{"formula": "monoclinic ZrO₂", "sg": "P2₁/c", "case": "Be-on-Zr substitution (Be_Zr), charge -1, spin 1/2, about C1 symmetry, nucleus: Zr with 7 O at 2.05 to 2.21 Å, 2.2 Å from the atom with the most spin", "xc": "r2SCAN on HSE06 geometries", "remark": "this charge is never the stable one; the isotropic part is numerically unsure by about 3 MHz; the isotropic part lacks core polarization; in a test radical the isotropic part was over 25% off the all-electron value", "isotropic hyperfine parameter a for zirconium-91 [MHz]": 12.2}